Simulation summary

Compound  Symmetry  Case  Theory  Remark  Result
YCuSb2  P4/nmm  (100) surface, 4.3 Å film  r2SCAN  -  average nearest-neighbour interatomic distance 2.735 Å; geometric slab thickness excluding atomic radii 3.856 Å; separation of the closest pair of atoms 2.613 Å
Tl₂Se₅  -  (010) film, ~12 Å thick, outermost Se replaced by Te  HSE06  -  calculated energy band gap 0.66 eV
Ca₃Mg₂Ga (010)  Cmmm, no. 65  t_film = 16.1 Å  HSE06  -  calculated energy band gap 0.00 eV
Y₄Au₃Zn  P4/mmm, no. 123  -  r2SCAN+rVV10  -  calculated energy band gap 0.00 eV
SrZrO₃ (001)  C2/c, no. 15  t_film = 8.3 Å  HSE06  -  specific surface energy 0.90 J/m²
Mg₂Zn₄S₃Se₃  Pm, no. 6  Cl atom occupying a Se lattice site (ClSe) (site 3 of 3), on 1 of 6 sublattice sites  optB88-vdW  -  calculated largest gap near EF 1.616 eV; calculated ε(lowest unoccupied) − ε(highest occupied) 0.000 eV
Li₂RaSnSe₄ (100)  I-42m, no. 121  t_film = 10.7 Å  SCAN  -  calculated energy band gap 2.25 eV
Fe₂ZrO₅  Cmcm, no. 63  neutral O vacancy (VO) (next to 2 Fe and 2 Zr), 48-atom supercell  HSE06  doubtful: the result may owe much to the strain of another method's geometry  calculated largest gap near EF 1.688 eV; calculated ε(lowest unoccupied) − ε(highest occupied) 0.725 eV
V₂MoWO₁₀  P-4, no. 81  -  PBEsol  -  magnetization M 0.09 μB per atom
InN  -  Rh atom occupying an In lattice site (RhIn), on 1 of 18 sublattice sites  PBEsol  -  substitutional energy 3.18 eV
K2ZrTaO6  Fm-3m  Hf substituting for Zr, 1 in 4  OFR2  -  average DOS within approximately ±0.4 eV of the Fermi level 0.484 states/eV per atom
HfTaAg (001)  P4/nmm, no. 129  t_film = 9.6 Å  MS-PBEl  doubtful: it includes the strain energy of another functional's geometry  specific surface energy 3.41 J/m²
SiSSe  C2/m, no. 12  As atom occupying a S lattice site (AsS), As doping level: 6.25%  HISS  -  calculated largest gap near EF 2.132 eV; calculated ε(lowest unoccupied) − ε(highest occupied) 2.132 eV; net μ_spin per cell 1 Bohr magnetons; maximum spin magnetic moment on a single atom 0.407 Bohr magnetons
Sr₂Pd₃ZnSi₄  P-4m2, no. 115  -  PBEsol  -  formation enthalpy -0.67 eV/atom
HfSnZnN  Cmcm, no. 63  -  r2SCAN  -  average volume per atom 18.7 Å³ per atom
LaIr₃Zn₂  P6/mmm, no. 191  neutral B in an interstitial position (Bᵢ), 36-atom supercell  HISS  -  average DOS within approximately ±0.4 eV of the Fermi level 0.393 states/eV per atom
Ti₄Fe (100)  I4/m, no. 87  t_film = 3.5 Å  HISS  -  vacuum work function 3.13 eV
MgZn2Se2Te  Cm  (010) surface, 6.2 Å film  MS0  -  conduction band minimum below the vacuum level 3.22 eV
CaFe₂Al₃  Cmcm, no. 63  neutral Ca vacancy (VCa), 24-atom supercell  HSE06  -  average DOS within approximately ±0.4 eV of the Fermi level 0.328 states/eV per atom; near-EF spin polarization 3.51 %; net μ_spin per cell 16.94 Bohr magnetons; maximum spin magnetic moment on a single atom 2.492 Bohr magnetons
HfCu₂Si₂ (100)  I4/mmm, no. 139  t_film = 5.5 Å  r2SCAN+SOC  doubtful  average DOS within approximately ±0.2 eV of the Fermi level 0.251 states/eV per atom
HfFe₅B₂  Immm, no. 71  neutral Fe vacancy (VFe) (10-fold site), 24-atom supercell  PBEsol  -  average DOS within approximately ±0.4 eV of the Fermi level 0.728 states/eV per atom; near-EF spin polarization -7.38 %; net μ_spin per cell 24.3 Bohr magnetons; maximum spin magnetic moment on a single atom 1.861 Bohr magnetons
Ta2Nb5V5  P2/m  -  optPBE-vdW  -  average DOS within approximately ±0.4 eV of the Fermi level 1.553 states/eV per atom
ZrNiCuAl  F-43m, no. 216  Au atom occupying a Cu lattice site (AuCu), on 1 of 8 sublattice sites  PBEsol  -  average DOS within approximately ±0.4 eV of the Fermi level 0.476 states/eV per atom
Ir₂NiCu₂Al₃  Cmm2, no. 35  Co atom occupying a Ni lattice site (CoNi), on 1 of 4 sublattice sites  r2SCAN+rVV10  -  average DOS within approximately ±0.4 eV of the Fermi level 0.474 states/eV per atom; near-EF spin polarization 0.67 %; net μ_spin per cell 1.768 Bohr magnetons; maximum spin magnetic moment on a single atom 1.977 Bohr magnetons
Rh₄P₄Se₃S  R3, no. 146  -  PBEsol  -  formation enthalpy -0.72 eV/atom
Ba₄AlInSn₂As₂  Pm, no. 6  -  optB88-vdW  -  average volume per atom 36.8 Å³ per atom
IrCu₂In₃  C2/m, no. 12  -  PBEsol  -  average volume per atom 16.4 Å³ per atom
MgCd₄O₅ (001)  I4/m, no. 87  t_film = 6.9 Å  MACE-MPA-0 (machine-learned potential)  -  specific surface energy 0.54 J/m²
CsPbBiCl6  P312  (11-20) surface, 3.7 Å film  HSE06  -  conduction band minimum below the vacuum level 3.37 eV
WRh  Pmma  (100) surface, 6.6 Å film  LDA  doubtful: it includes the strain energy of another functional's geometry  specific surface energy 3.08 J/m²
Sc₆SnSe₅  C2/m, no. 12  In atom occupying a Sc lattice site (InSc) (site 1 of 2), on 1 of 24 sublattice sites  PET-OMat-S (machine-learned potential)  -  substitutional energy 2.49 eV
kagome metal KV₃Sb₅  -  Ga atom occupying a Sb lattice site (Ga_Sb) (6-fold site), on 1 of 15 sublattice sites  HSE06  -  average DOS within approximately ±0.4 eV of the Fermi level 0.408 states/eV per atom